Calculated properties

With GGA-PBEsol, we obtain for Si3Ge3N8 [Pm] (-2.25% biaxial strain in the (001) plane) a calculated Eg^dir of 3.388 eV.

Calculations on a sheet of SnCdSe2 (same cell size and shape as SnGeSe2) with GGA-PBE (remark: doubtful: the gap is so narrow that the bands may be crossed or inverted) yield a calculated Eg^dir of 0.862 eV.